First-principles data

r2SCAN meta-GGA predicts that Mo interstitial in a-Ta₂O₅ (defect charge +5, ensemble average over cells) (remark: not checked against measurements; a learned potential made the glass; a lower path may be missing; a saddle is unconfirmed) has a barrier to migrate 10 Å from its lowest site of 3.27 eV. r2SCAN+rVV10 gives the etch step HF(g) → F (on 3 Zn) + H (on 1 O), with the surface's O-Zn parted (HF splitting its H-F bond, starting over Zn and O) on fluorinated wurtzite ZnO(101̄0) at an F density of 11.9 per square nanometre (1.34 nm² supercell) (remark: the surface is metastable, as it has a lower form) a highest occupied level of the slab (before the step, relative to vacuum) of -7.96 eV, a lowest unoccupied level of the slab (before the step, relative to vacuum) of -6.21 eV and a change in the cell's outward dipole (with the products adsorbed, from the surface before the step) of 0.31 e Å. r2SCAN with semicore states gives an O atom (bonded to 2 Ga and 1 Zn at 1.83 to 1.96 Å) in amorphous In-Ga-Zn-O (In:Ga:Zn = 1:4:1) (quenched, defect-free, sample ID 3) (remark: such values missed their lab check; a learned potential made the glass) a quadrupole coupling C_Q of ¹⁷O of 5.46 MHz. HSE06 hybrid DFT predicts that an oxygen–arsenic defect pair (Oᵢ–As_Ge) in α-Ge (at the measured lattice, charge +1, C1 symmetry, local vibrational mode: the highest of 2, an asymmetric Ge-O-Ge stretch) has a harmonic wavenumber (64-site cell, one k-point) of 867 cm-1. LDA on r2SCAN+rVV10 geometries gives a free-standing (-111) film of 6 cation layers cut from monoclinic (P21/c) Hf0.5Zr0.5O2 (Hf and Zr in alternate planes, with 2 H2O taken up on each face, doped with 2 La for Hf and 1 O vacancy per 44 Å² cell, dopants in the second cation layer at the face with the higher vacuum level before doping) (remark: not checked against measurements) a solution energy (taking up hexagonal La2O3 and giving off monoclinic HfO2) of 0.564 eV per La. HSE06 on r2SCAN geometries predicts that the Ga PKA in GaP (No. 216) (individual trajectory, 144-atom cell, T = 0 K, struck atom bound to 4 P atoms and given 18.8 eV of kinetic energy, directed about 3° from [100] and 53° from the direction of a bonding partner, P atom 4.2 Å forward along the recoil axis at a lateral offset of 1.8 Å) (remark: not checked against measurements) has an energy stored in the relaxed damage of 7.13 eV. G0W0@ωB97X-D3(BJ)//ωB97X-D3(BJ) gives gaseous Ni(iPr-amd) (name: (N,N'-diisopropylacetamidinato)nickel) (remark: not checked against measurements) a binding energy of occupied level 7 (counted from the highest, with levels of like energy grouped) of 7.8 eV, a binding energy of occupied level 8 (counted from the highest, with levels of like energy grouped) of 8.0 eV, a binding energy of occupied level 9 (counted from the highest, with levels of like energy grouped) of 8.4 eV, a binding energy of occupied level 10 (counted from the highest, with levels of like energy grouped) of 8.6 eV, a binding energy of occupied level 11 (counted from the highest, with levels of like energy grouped) of 9.8 eV and a binding energy of occupied level 12 (counted from the highest, with levels of like energy grouped) of 9.9 eV. r2SCAN meta-GGA gives C_Si near the 4H-SiC(112̄0)/SiO₂ interface (d = 2.1 Å from interface 2 into a-SiO₂, local coordination 4 × O) (remark: one site in one model; not converged with the cell's size; the same calculation in HSE06 missed its lab check) an effective correlation energy U (charge +1) of 0.68 eV. r2SCAN+rVV10 gives the TaN/o-Hf₀.₅Zr₀.₅O₂/TaN stack in short circuit ((001)-oriented Pca2_1 film, Ta-terminated (111) electrodes) (8 cation planes thick, ordered alloy, rock-salt TaN strained to fit the film, abrupt single-domain model, polarization counted from cubic fluorite, with 1/2 O removed and 1/2 N added for each outermost cation at its top interface, polarized toward the top interface, at the interface that the polarization points toward) (remark: not checked against measurements; an electrode reconstructed; the film reconstructed here) an areal density of contacts from the film's Zr to the electrode's Ta of 16.4 per nm², a shortest length of contacts from the film's Zr to the electrode's Ta of 2.88 Å, a mean length of contacts from the film's Zr to the electrode's Ta of 3.48 Å, an areal density of contacts from the film's Hf to the electrode's Ta of 12.6 per nm², a shortest length of contacts from the film's Hf to the electrode's Ta of 2.92 Å and a mean length of contacts from the film's Hf to the electrode's Ta of 3.21 Å. LAK with a full core hole on r2SCAN geometries gives an O atom (neighbours Zn at 1.95 Å (which has 4 O), In at 2.09 Å (6 O), Zn at 2.18 Å (5 O), In at 2.19 Å (5 O)) in amorphous InZnO_x (In/Zn = 1/2) (defect-free quenched configuration #4, spectral broadening 1 eV, measured ZnO peak used as the energy calibration standard) (remark: not checked against measurements; a learned potential made the glass) a peak cross-section of the O K-edge absorption (1st of 2 peaks) of 0.85 Mb and a peak cross-section of the O K-edge absorption (2nd of 2 peaks) of 0.81 Mb. PBEsol on rescaled r2SCAN geometries gives an isolated 0.71 nm thick (0001) slab of WC (No. 187) (5 atomic layers, W-terminated on both sides, ordered F adlayer of 6.8 atoms/nm² on the top surface, T = 300 K, transport along [11̄00]) (remark: not checked against measurements) a ballistic conductance per width of 5.99 G₀/nm, a ballistic conductance per cross-sectional area of 0.657 ×10¹⁵ S/m², a ratio to the bulk's ballistic conductance per area of 2.17, a ratio to the bulk's conductivity (at the same constant relaxation time) of 1.54 and a ratio to the clean film's ballistic conductance (along the same crystal direction) of 1.05. r2SCAN with semicore states gives an O atom (bonded to 3 In and 1 Ga at 1.83 to 2.30 Å) in amorphous In-Ga oxide (In:Ga = 3:1) (defect-free, quenched sample 6) (remark: such values missed their lab check; a learned potential made the glass) a quadrupole coupling C_Q of ¹⁷O of -2.67 MHz. r2SCAN-D4//rev-vdW-DF2 gives solid Al2Co(acac)4(OiPr)4 (molecular solid, C2/c, 2 f.u. per primitive cell) (remark: the same calculation in rev-vdW-DF2 missed its lab check on differences between like compounds) a static sublimation energy (no vibrations) of 170.6 kJ/mol, a sublimation enthalpy at 298 K (estimated as the static energy minus 2RT) of 165.7 kJ/mol and a D4 dispersion part of the static sublimation energy of 126.4 kJ/mol. RPBE on r2SCAN geometries predicts that a germanium-on-nitrogen substitution in Mo₂N (No. 141) (remark: not checked against measurements; the host's order may not be its lowest; the perfect host can distort, which makes this less sure) has a solution energy (against bulk Ge and N2) of 4.05 eV. PBEsol ΔSCF on r2SCAN+rVV10 geometries predicts that a surface O atom (bonded to H and Si, and to Al of the adsorbate; donating an H bond to N; 0.1 Å below the adsorbate-free surface's top heavy atom) beside intact adsorbed AlEt3 on β-Si3N4(0001) with 6.0 OH and 6.0 NH per nm² (coverage 0.67 per nm²) (remark: its lab check passed, but had no case like this; the surface is metastable, as it has a lower form) has a core-level O 1s binding energy (from the vacuum level of the adsorbate-free surface, calibrated to one measured line) of 538.29 eV. HSE06 ΔSCF on r2SCAN+rVV10 geometries gives a C atom (in CH3; bonded to 3 H, and to Ti of the surface; one of 2 alike) of the adsorbed product of the step AlMe2* → AlMe* + Me* (earlier: AlMe3 monomer dissociates at its bond to Me) on clean (101)-oriented anatase-type TiO₂ surface (at a coverage of 0.86/nm²) (remark: not checked against measurements; the product may have lower forms) a core-level C 1s binding-energy shift (relative to C bonded to 3 H and Al in gaseous AlMe3) of -1.44 eV.